Calculated properties

Th4OsRhTe2 (P2/m, No. 10)
functional: r²SCAN+rVV10
Os-site V_zz: -14.9 ×10²¹ V/m²
Os-site field-gradient asymmetry parameter: 0.10
absolute value of the nuclear quadrupole coupling constant of osmium: 309 MHz
highest nuclear quadrupole resonance frequency of osmium: 155 MHz

CaPt2Au3 (P6/mmm, No. 191)
functional: r2SCAN
Au-site V_zz: 25.7 ×10²¹ V/m²
Au-site field-gradient asymmetry parameter: 0.55
absolute value of the nuclear quadrupole coupling constant of gold: 340 MHz
highest nuclear quadrupole resonance frequency of gold: 179 MHz

CaIrIn6 (P4/mmm, No. 123)
functional: r2SCAN
Ir-site V_zz: -1.54 ×10²¹ V/m²
Ir-site field-gradient asymmetry parameter: 0.00

Pd5PtAg6 (Immm, No. 71)
functional: r2SCAN
Pt-site V_zz: -4.75 ×10²¹ V/m²
Pt-site field-gradient asymmetry parameter: 0.04

SnSb4Te7 (P-3m1)
functional: r²SCAN+rVV10
Sn-site V_zz: 0.39 ×10²¹ V/m²

AlRuIrO6 (P-31c, No. 163)
functional: r2SCAN
Ir-site V_zz: 22.6 ×10²¹ V/m²
Ir-site field-gradient asymmetry parameter: 0.00
absolute value of the nuclear quadrupole coupling constant of iridium: 447 MHz
highest nuclear quadrupole resonance frequency of iridium: 223 MHz

PbHgTi2O6 (C2/c, No. 15)
functional: r2SCAN
Hg-site V_zz: -56.4 ×10²¹ V/m²
Hg-site field-gradient asymmetry parameter: 0.14
absolute value of the nuclear quadrupole coupling constant of mercury: 528 MHz
highest nuclear quadrupole resonance frequency of mercury: 265 MHz

VPd6Au (P4/mmm, No. 123)
functional: r2SCAN
Au-site V_zz: 3.90 ×10²¹ V/m²
Au-site field-gradient asymmetry parameter: 0.00